Calculated properties

Formula & Space group & Method & HSE06 direct–fundamental gap difference including SOC [eV] & Spin–orbit lowering of the HSE06 gap E_g [eV] \\
\hline
monoclinic Cu2SiS3 & Cc & HSE06 with spin-orbit coupling & 0.00 & 0.01 \\
TlZnScS3 & Cmcm & HSE06 with spin-orbit coupling & 0.35 & 0.15 \\
dreyerite (bismuth vanadium tetraoxide) & - & HSE06 with spin-orbit coupling & 0.00 & 0.27 \\
luzonite-type In₀.₇₅Ga₀.₂₅As & P4̄3m & HSE06 with spin-orbit coupling & 0.00 & 0.13 \\
LiO₆TaTe & R3 & HSE06 with spin-orbit coupling & 0.31 & 0.00 \\
Al₂Ba₃P₄ & C2/c & HSE06 with spin-orbit coupling & 0.00 & 0.01 \\
ordered In₀.₇₅Ga₀.₂₅Sb & P4̄3m & HSE06 with spin-orbit coupling & 0.00 & 0.26 \\
Ag₂SSnTe₂ & Cmc2₁ & HSE06 with spin-orbit coupling & 0.03 & 0.08 \\
calcium indium sulfide & Pnma & HSE06 with spin-orbit coupling & 0.08 & 0.00 \\
InSiTe₃ & R3̄ & HSE06 with spin-orbit coupling & 0.14 & 0.23 \\
Bi10Mo3O24 & C2 & HSE06 with spin-orbit coupling & 0.04 & 0.20 \\
GaGe₂Sb & I4̄2d & HSE06 with spin-orbit coupling & 0.00 & 0.14 \\
Cu2CdGeTe2S2 & Pmn21 & HSE06 with spin-orbit coupling & 0.00 & 0.10 \\
In₂P₄SnZn & I4̄2m & HSE06 with spin-orbit coupling & 0.00 & 0.03 \\
Cd₃O₂S & Cc & HSE06 with spin-orbit coupling & 0.00 & 0.00 \\
PtSe & P4₂/mmc & HSE06 with spin-orbit coupling & 0.12 & -0.15 \\